Simulation summary

With r2SCAN meta-GGA, we obtain for cleavage along a (111) plane doped with Mo at Rh sites in rhodium metal in Fm-3m, cubic (4.0 Mo atoms/nm² (1 per 4 primitive in-plane cells), charge-neutral supercell, cleavage plane between atomic layers 2.19 Å apart, Mo in the crystal prior to cleavage) (remark: r2SCAN probably overstates the clean faces' magnetism) a Bader charge on Mo of 1.04 e, a nearest Mo–Rh separation of 2.674 Å and a sheet-normal dilatation of 0.05 Å.
Calculations on Ta on Mo's site next to a vacancy of S in 2H-MoS2 in P63/mmc (2H polytype, at the measured lattice, charge -1, atom: Mo with 5 S at 2.38 to 2.40 Å, 2.4 Å from the defect) with r2SCAN meta-GGA (remark: the vacancy's electrons may be shared out unevenly) yield a Mo Bader charge q (ground state) of 1.00 e and a Bader charge difference Δq of Mo (defective minus pristine crystal) of -0.24 e.
Calculations on a Mo atom (bonded to 6 C, and to Si of the surface) of intact adsorbed Mo(CO)6 on pristine β-Si3N4(0001) (coverage 0.67 × 10¹⁴ cm⁻²) with r2SCAN on r2SCAN+rVV10 geometries (remark: the surface is metastable, as it has a lower form; at best metastable, as a reacted form is lower) yield a ground-state q_Bader(Mo) of 1.33 e, a Bader charge on Mo in the core-hole state, including the charge of the hole of 0.94 e and an increase in the adsorbate's Bader electron population with the core hole (an overestimate of the charge transfer) of 0.50.